With rev-vdW-DF2, we obtain for GeS₂Se₂Si [C2/m, monoclinic] (1 + 1 superlattice) a volume per atom of 27 Å³/atom.
With DFT-r2SCAN, we obtain for CeLaPt₈ [P4/mmm, tetragonal] (1 + 1 superlattice) a volume per atom of 19 Å³/atom.
With PET-OMat-S (machine-learned potential), we obtain for Co₂Ni₃Pt [P3m1, trigonal] a volume per atom of 12 Å³/atom.
With DFT-PBEsol, we obtain for ordered TiSe₀.₅S₀.₅ [P-6m2, hexagonal] (3 + 3 superlattice) a volume per atom of 15 Å³/atom.